Calculated properties

With HSE06 ΔSCF on r²SCAN+rVV10 geometries, we obtain for a surface Zn atom (bonded to 2 O, and to 2 F of the adsorbate; level with the adsorbate-free surface's top heavy atom) beside the adsorbed product of the step WF5* → WF4* + F* (earlier: WF6 dissociates at its bond to F) on wurtzite (B4) ZnO with a bare (10$\bar{1}$0) surface (coverage = 0.75/nm2) (remark: its lab check passed, but had no case like this; its calibration, in a metal, may not carry over; the product may have lower forms) an E$_{B}$(Zn 2p3/2) (adsorbate-free surface E$_{vac}$ = 0, calibrated to one experimental line) of 1027.11 eV.